First-principles data

Q: What does GW (G₀W₀@PBE) give for ordered Si0.5Ge0.5 (#160) (under biaxial strain of -0.5% in the (0001) plane)?
A: The calculated smallest direct gap is 0.861 eV.

Task: estimate the WC result for ordered MgSe0.75Te0.25 (#156).
Answer: calculated smallest direct gap 1.589 eV

Task: estimate the HSE06@PBE result for ordered Hf0.75Zr0.25O2 (#115) (under biaxial strain of +1.6% in the (110) plane).
Answer: calculated smallest direct gap 6.398 eV

Q: What does GGA-PBEsol give for In4Sb3As (P-43m) (on the lattice of Ga4Sb3As)?
A: The calculated smallest direct gap is 0.305 eV.

Q: What does r²SCAN give for ScGa2AlN4 (#156)?
A: The calculated smallest direct gap is 2.895 eV.

Task: estimate the GGA-PBEsol result for CdTe (P6422) (remark: doubtful: the gap is so narrow that the bands may be crossed or inverted).
Answer: calculated smallest direct gap 0.146 eV
Experiment gives CdTe (cubic, F-43m) a band gap of 1.44 eV (direct).

Q: What does HSE06@PBE give for chalcopyrite BeGeP2 (uniaxially strained by -3% along [001])?
A: The calculated smallest direct gap is 1.530 eV.

Q: What does LDA give for AlInGa6As8 (I-42m) (+1% uniaxial strain along [100], other dimensions held)?
A: The calculated smallest direct gap is 0.436 eV.

Task: estimate the GW (G₀W₀@PBE) result for Zn3SSeTe (#156) (+1.5% biaxial strain in (0001), no Poisson relaxation).
Answer: calculated smallest direct gap 0.821 eV

Q: What does PBE+D3(BJ) give for BaSr2MgGe2O8 (#164) (under biaxial strain of -3% in the (0001) plane)?
A: The calculated smallest direct gap is 3.774 eV.

Q: What does HSE06@PBE give for HfZrO4 (P-4m2) (+0.75% biaxial strain in the (001) plane)?
A: The calculated smallest direct gap is 6.282 eV.

Task: estimate the HSE06 result for MgCoGeO4 (#74).
Answer: calculated smallest direct gap 3.592 eV and maximum atom-resolved spin moment 2.497 μ_B

Q: What does GW (G₀W₀@PBEsol) give for tetragonal BiOCl (P4/nmm) (at 4 GPa)?
A: The calculated smallest direct gap is 3.790 eV.
Experiment gives BiOCl (P4/nmm) at ambient pressure a smallest direct gap of 3.5 eV (298 K, optical absorption).

Task: estimate the r²SCAN result for Y2Al3B3N8 (#6).
Answer: calculated smallest direct gap 1.785 eV

Q: What does GGA-PBEsol give for an isolated sheet of ordered W0.5Mo0.5Te2 (+1% in-plane biaxial strain)?
A: The calculated smallest direct gap is 1.072 eV.

Q: What does GGA-PBEsol give for Mg4CdZnO6 (#164) (uniaxially strained by +2% along [11-20])?
A: The calculated smallest direct gap is 2.129 eV.

Q: What does PBE+D3 give for In2GaAl3N6 (#8) (uniaxially strained by -0.8% along [010])?
A: The calculated smallest direct gap is 1.644 eV.

Task: estimate the PBE0@PBE result for KAgSiF6 (#216).
Answer: calculated smallest direct gap 6.268 eV

Task: estimate the mBJ result for Mn2OSe (#115) (under biaxial strain of +2% in the (001) plane).
Answer: calculated smallest direct gap 1.433 eV

Task: estimate the HSE06@PBE result for 2H-silicon carbide (hexagonal wurtzite as starting point).
Answer: calculated smallest direct gap 5.063 eV
When SiC (cubic, F-43m) is measured, the smallest direct gap is 6.0 eV (300 K).

Q: What does GGA-PBE give for Ba2SrTi3O9 (#123)?
A: The calculated smallest direct gap is 1.996 eV.

Q: What does HSE06 give for PbCdI4 (#166)?
A: The calculated smallest direct gap is 3.015 eV.

Q: What does HSE06@PBE give for Ba3AsPO8 (#160) (uniaxially strained by +1.5% along [0001])?
A: The calculated smallest direct gap is 6.546 eV.

Task: estimate the r²SCAN result for BaTi2SnO6 (#123) (in the SrTi2SnO6 lattice).
Answer: calculated smallest direct gap 1.727 eV